DFT results

When a surface O atom (bonded to Zr, and to Ga of the adsorbate; accepting an H bond from O; 0.3 Å above the adsorbate-free surface's top heavy atom) beside the adsorbed product of the step O-H* + GaMe3 → O-GaMe2* + CH4 on monoclinic ZrO2(-111) hydroxylated to 4.5 bridged OH groups/nm² (coverage 0.75 per nm²) is calculated with r2SCAN+rVV10 (remark: the product may have lower forms), the O–Zr bond length is 1.95 Å, the bond length between surface O and adsorbate Ga is 1.86 Å and the H···A hydrogen-bond length (accepted from O) is 2.13 Å.